DFT results

Formula & Space group & Case & Functional & Remark & Energy of substitution [eV] \\
\hline
tetragonal Co₂HfSi₂ & I4/mmm, #139 & Ti replacing Hf (Ti_Hf), 1 out of 5 & HSE06 & - & 0.8 \\
Ir3Si & I4/mcm & Co substituting for Si, 1 in 8 & SevenNet-0 (machine-learned potential) & - & 2.3 \\
CaHf2Ir2 & I4/mmm & Zr substituting for Hf, 1 in 10 & BEEF-vdW & doubtful: it includes the strain energy of another functional's geometry & 0.2 \\
tetragonal CuHf₂Bi₃ & P-4m2, #115 & Pd replacing Cu (Pd_Cu), 1 out of 4 & vdW-DF & doubtful: it includes the strain energy of another functional's geometry & -0.9 \\
Y6As2SbBi3 & P-1 & La substituting for Y (next to 3 As and 3 Bi), 1 in 18 & PET-OMat-S (machine-learned potential) & - & -0.1 \\
dittmarite-type KH₂CoPO₅ & - & Ge replacing P (Ge_P), 1 out of 4 & PBEsol & - & 3.2 \\
monoclinic ordered Hf₀.₅Ti₀.₅Se₂ & P2/m, #10 & vanadium replacing Ti, 1 out of 4 & r2SCAN & doubtful: it includes the strain energy of another functional's geometry & 1.7 \\
tetragonal Pd₅AuAs & P4/mmm, #123 & Zn replacing Pd (Zn_Pd) (11-fold site), 1 out of 20 & BEEF-vdW & doubtful: it includes the strain energy of another functional's geometry & -0.2 \\
triclinic Ta₂WCN₂ & P1, #1 & S replacing N (S_N) (site 2 of 2), 1 out of 12 & LDA & doubtful: it includes the strain energy of another functional's geometry & 3.9 \\
orthorhombic Sc₃Cu₂Ga₃ & Cmcm, #63 & Ge replacing Ga (Ge_Ga) (10-fold site), 1 out of 18 & PBEsol & - & -0.4 \\
tetragonal mercury selenide & P4₂/mnm, #136 & Ga replacing Hg (Ga_Hg), 1 out of 16 & SCAN+rVV10 & doubtful: it includes the strain energy of another functional's geometry & -0.4 \\
orthorhombic La₅AuSn₂ & Pbam, #55 & Sb replacing Sn (Sb_Sn), 1 out of 8 & r2SCAN+SOC & doubtful: it includes the strain energy of another functional's geometry & -0.9 \\
monoclinic Ag₂ZnSiO₄ & Pc, #7 & Ni replacing Si (Ni_Si), 1 out of 4 & r2SCAN & - & 7.9 \\
Sc2TiZnN & P2/m & In substituting for Zn, 1 in 6 & mBEEF & doubtful: it includes the strain energy of another functional's geometry & -0.7 \\
Ta2NbWSe8 & Pmm2 & N substituting for Se (next to 1 Ta and 2 W), 1 in 16 & rVV10 & - & 0.8 \\
monoclinic In₅AlAs₆ & Pm, #6 & Si replacing In (Si_In) (site 5 of 5), 1 out of 10 & SCAN+rVV10 & doubtful: it includes the strain energy of another functional's geometry & 1.2 \\